First-principles data

r2SCAN meta-GGA gives an In atom (bonded to 6 O; 3.54 Å from the defect) at an O vacancy holding one H (charge +1; as H on metal; the missing O was bonded to 2 In and 1 Ga; nearest metals In at 2.0 Å, In at 2.2 Å, Ga at 2.9 Å, In at 3.3 Å and In at 3.9 Å) in amorphous In-Ga-Zn oxide (In:Ga:Zn = 4:1:1) (remark: such values missed their lab check, which had only other elements; a learned potential made the glass; includes a lasting rearrangement of the glass; the sign means little, as η is near 1) a ¹¹⁵In NQCC (C_Q) of 217 MHz and an asymmetry parameter η of the electric field gradient tensor of 0.92.
r²SCAN+rVV10 predicts that MoCl5 adsorbed on a full inhibitor layer of bis(dimethylamino)dimethylsilane (bound by SiMe2(NMe2)2 → SiC4H12N* + C2H6N*; 1.3 per nm²), less one molecule per cell, on bare W(110) surface (1.48 nm² supercell) (remark: not checked against measurements) has a ΔE_ads for the molecularly adsorbed state (negative = stable) of -6.62 eV.
r²SCAN + T-matrix and Boltzmann transport gives the H_As defect in GaAs (1×10²⁰ cm⁻³ defects in the +2 charge state, H displaced from the lattice site on relaxation, without phonon–carrier scattering) (remark: this method missed its lab check on dopants that give free carriers; rough, as an atom is too loosely held to be harmonic) a mode-averaged phonon scattering rate at 0.5 THz due solely to defect-induced mass disorder of 0.012 ns⁻¹, a mode-averaged phonon scattering rate at 1 THz due solely to defect-induced mass disorder of 0.19 ns⁻¹, a mode-averaged phonon scattering rate at 1.5 THz due solely to defect-induced mass disorder of 1.1 ns⁻¹, a mode-averaged phonon scattering rate at 2 THz due solely to defect-induced mass disorder of 5.3 ns⁻¹, a mode-averaged phonon scattering rate at 3 THz due solely to defect-induced mass disorder of 28 ns⁻¹ and a mode-averaged phonon scattering rate at 4 THz due solely to defect-induced mass disorder of 11 ns⁻¹.
HSE06 (relaxed in HSE06) predicts that F on O's site in amorphous In-Zn oxide (In:Zn = 1:3) (at an O site originally bonded to Zn at 1.93 Å, Zn at 2.02 Å, Zn at 2.03 Å, In at 2.11 Å) (remark: a learned potential made the glass; not checked against measurements; one site in one model) has a reaction energy Er for occupying the vacant O site from ½F₂ (charge state going from +2 to +1, electron chemical potential at the CBM, negative if downhill) of -4.32 eV.
DD-PBE0 predicts that interstitial O in amorphous Ga-Zn oxide (Ga:Zn = 1:5) (at a site where it rests at charge 0 as a peroxide ion, with O bonded to Ga at 1.94 Å, Zn at 2.05 Å, Zn at 2.23 Å, and O bonded to Zn at 1.97 Å, Zn at 2.14 Å, Fermi level at the conduction band minimum, against ½O2) (remark: a learned potential made the glass; not checked against measurements, and a related check on crystals missed; one site in one model) has a formation energy in charge state 0 of 0.91 eV and a formation energy in charge state -2 of -2.22 eV.
RPBE//r²SCAN+rVV10 gives the reaction Hf* + 4 F* + SiCl4(g) → Hf vacancy + HfF3Cl(g) + SiFCl3(g) at a top Hf atom (originally bonded to 6 F) on HfF₄(100) surface (1.52 nm² surface cell) (remark: r2SCAN+rVV10 missed its lab check on which materials etch) an overall ΔE per removed atom of 0.55 eV.
harmonic transition-state theory on rev-vdW-DF2 predicts that the reaction CoCl* + H* → Co* + HCl* on Co/Si-terminated CoSi2(110) (remark: this method missed its lab check on barriers) has a log10 k_fwd (s⁻¹ per site, unit coverages) at 200 °C of 5.7, a log10 k_fwd (s⁻¹ per site, unit coverages) at 300 °C of 7.0, a log10 k_fwd (s⁻¹ per site, unit coverages) at 400 °C of 7.9 and a log10(k_rev/s⁻¹) at 300 °C, per site at unit coverages of 11.3.
scalar-relativistic MP2 gives a neutral Ca atom interacting with a neutral Fe atom in vacuum (lowest-lying state found, measured from the free-atom dissociation limit) (remark: not checked against measurements) a V(r = 0.5 Å) of 991.9 eV, a V(r = 0.6 Å) of 529.6 eV, a V(r = 0.7 Å) of 284.7 eV, a V(r = 0.8 Å) of 160.5 eV, a V(r = 0.9 Å) of 94.33 eV and a V(r = 1 Å) of 56.27 eV.